* Au2Ca2Zn(100) surface (space group P4/mbm), slab thickness = 7.3 Å: PBEsol+D3 (remark: doubtful) density of states within about 0.2 eV of the Fermi level 0.631 states/eV per atom
* AgAl2SiSr(010) surface (space group Imm2), slab thickness = 10.9 Å: LDA density of states within about 0.2 eV of the Fermi level 0.375 states/eV per atom
* La2NiS (space group Cmcm): PBEsol density of states within about 0.2 eV of the Fermi level 0.740 states/eV per atom, shear modulus (Hill average) 26.14 GPa, Young's modulus (Hill average) 68.97 GPa, Poisson's ratio (Hill average) 0.319, longitudinal speed of sound in a polycrystal 3.909 km/s, transverse speed of sound in a polycrystal 2.015 km/s
* Al4Co3Cu(110) surface (space group P4/mmm), slab thickness = 10.0 Å: BEEF-vdW density of states within about 0.2 eV of the Fermi level 0.607 states/eV per atom
* Bi2Hg(11-20) surface (space group P-3m1), slab thickness = 9.0 Å: PBEsol (remark: doubtful) density of states within about 0.2 eV of the Fermi level 0.130 states/eV per atom
* Cr2Rh2C, (10-11) film, about 9 Å thick (on the ordered crystal's own axes): PBEsol density of states within about 0.2 eV of the Fermi level 1.004 states/eV per atom, spin polarisation near the Fermi level 9.25 %, largest spin moment on one atom 1.200 μB
* NaCl-type CeSb(001) surface, slab thickness = 6.3 Å: optPBE-vdW density of states within about 0.2 eV of the Fermi level 2.304 states/eV per atom, spin polarisation near the Fermi level 93.35 %, largest spin moment on one atom 0.906 μB
* Pt5Ni4 (space group C2/m), (100) surface, 8.0 Å film: PBEsol density of states within about 0.2 eV of the Fermi level 1.658 states/eV per atom, spin polarisation near the Fermi level -54.23 %, largest spin moment on one atom 0.882 μB
* Nb10Ge7 (space group P-31m), (10-10) surface, 13.4 Å film: r²SCAN density of states within about 0.2 eV of the Fermi level 0.624 states/eV per atom
* RhTi7(100) surface (space group Immm), slab thickness = 4.6 Å: HSE06 density of states within about 0.2 eV of the Fermi level 0.810 states/eV per atom
* HfIn4Pd5(110) surface (space group P4/mmm), slab thickness = 9.4 Å: HSE06 (remark: doubtful) density of states within about 0.2 eV of the Fermi level 0.302 states/eV per atom
* CuRh4Zr5(110) surface (space group P4/mmm), slab thickness = 7.0 Å: HISS density of states within about 0.2 eV of the Fermi level 0.422 states/eV per atom